CaO in P63/mmc by r²SCAN → ΔEf -3.17 eV per atom; vs expt.: CaO (cubic, Fm-3m): formation enthalpy = -635.1 kJ/mol, or -3.291 eV/atom (298 K)
Zr2AuN (zirconium gold nitride) in P63/mmc, no. 194 by r²SCAN → ΔEf -1.20 eV per atom
BaLaTi4As4O2 in P4/mmm, no. 123 by r²SCAN → ΔEf -1.81 eV per atom
CuSc15Ge8Se32 in C2/m, no. 12 by r2SCAN+rVV10 → ΔEf -1.30 eV per atom
MnAs2O4 in P21/c, no. 14 by r2SCAN+U+rVV10 → ΔEf -1.56 eV per atom
Ag13Cu4Te3I15 in Pmm2, no. 25 by r2SCAN+rVV10 → ΔEf -0.16 eV per atom
Cu2Ti5O11 (copper titanium oxide) in P-1, no. 2 by r2SCANh → ΔEf -2.84 eV per atom
BaPa3N3Te in P4/nmm, no. 129, non-spin-polarized by r²SCAN → ΔEf -1.53 eV per atom